First-principles data

Task: estimate the PET-OMAD-S (machine-learned potential) result for Ir2Rh3Pt2 (#12).
Answer: elastic Debye temperature 421.5 K

Task: estimate the OFR2 result for Mn substituting for Mo (site 6 of 7) in Nb3Mo13 (Amm2) (1 in 26) (remark: doubtful: it includes the strain energy of another functional's geometry).
Answer: substitution energy 0.61 eV

Q: What does r²SCAN give for a neutral La monovacancy in LaPt (#63) (24-atom cell)?
A: The mean outward shift of the defect site's first shell of neighbours is 0.137 Å and the largest shift of a host atom is 0.308 Å.

Q: What does r²SCAN+D3(BJ) give for a neutral Si monovacancy in HfGe2SiO8 (#6) (48-atom cell, from the pure elements)?
A: The formation energy is 13.95 eV.

Q: What does OFR2 give for a neutral Mg monovacancy in Mg2ZrPt9 (#123) (24-atom cell)?
A: The density of states within about 0.4 eV of the Fermi level is 0.788 states/eV per atom.

Task: estimate the r²SCAN result for Pd4CuIn (#12).
Answer: lattice constant a 8.886 Å, lattice constant b 3.818 Å and lattice constant c 5.651 Å

Task: estimate the HSE06 result for ilmenite-type cadmium metastannate.
Answer: calculated widest gap near the Fermi level 2.791 eV and calculated gap between filled and empty levels 2.791 eV
In the lab, it shows a band gap of 3.07 eV (ilmenite).

Task: estimate the optB88-vdW result for the (10-10) facet of BaMgAu2Zn2 (#164) (3.9 Å film) (remark: doubtful).
Answer: density of states within about 0.2 eV of the Fermi level 0.311 states/eV per atom

Task: estimate the HSE06 result for the (110) facet of Ta5Pd (#123) (9.3 Å film).
Answer: calculated band gap 0.00 eV

Task: estimate the HSE06+D3(BJ) result for I incorporated on the S sublattice in Zr2PS2 (#166) (1 in 14).
Answer: substitution energy 0.41 eV

Q: What does PBEsol give for the (010) facet of Y2FeC2 (#12) (10.0 Å film)?
A: The density of states within about 0.2 eV of the Fermi level is 0.597 states/eV per atom, the spin polarisation near the Fermi level is 21.50 % and the largest spin moment on one atom is 0.652 μB.

Q: What does PET-OMat-S (machine-learned potential) give for a neutral Cu monovacancy in Ag2CuAl (#10) (32-atom cell, from the pure elements)?
A: The formation energy is 0.57 eV.